1. bare Si(100) in the p(2×2) buckled-dimer reconstruction, N atom (in H8NSi3; bonded to 3 Si) of reacted trisilylamine (split into H8NSi3 (on Si) and H (on Si)), 0.85 nm⁻² coverage: r²SCAN ΔSCF on r²SCAN+rVV10 geometries (remark: its lab check passed, but had no case like this; other products may be lower) N 1s binding energy (referenced to the vacuum level of the adsorbate-free surface, calibrated to one measured line) 403.33 eV